* Al₄Si [I4/m, No. 87], (101)-oriented surface, 13.5 Å thick film: PBEsol surface energy γ 1.1 J/m2
* ordered W₀.₂₅Mo₀.₇₅ [P2/m, No. 10]: HSE06 density of states within about 0.4 eV of the Fermi energy 0.444 states/eV per atom
* Ag₅Al₇ [Pm, No. 6]: rev-vdW-DF2 density of states within about 0.4 eV of the Fermi energy 0.282 states/eV per atom
* BaPt₂Al₂ [I4/mmm, No. 139]: OFR2 density of states within about 0.2 eV of the Fermi energy 0.440 states/eV per atom
* Ti₃Co₂Cu [P4/mmm, No. 123]: EAM (force field) (remark: without LO-TO splitting) top zone-centre optical mode 270 cm^-1
* BaCaMn₂O₅ [P4/mmm, No. 123]: PBEsol (remark: not the ground state) density of states within about 0.4 eV of the Fermi energy 0.283 states/eV per atom, spin polarisation of the electronic states near the Fermi level 20.20 %, maximum local spin moment 3.203 μB
* Ga₄SeSTe₄ [Cm, No. 8]: MVS conduction-band effective mass 0.32 m₀
* Bi₂Sb₄Se₃Te₆ [Cm, No. 8]: HSE06+D3(BJ) calculated lowest direct band-gap energy E_dir 0.439 eV, directionally averaged hole effective mass (harmonic mean) 0.141 m₀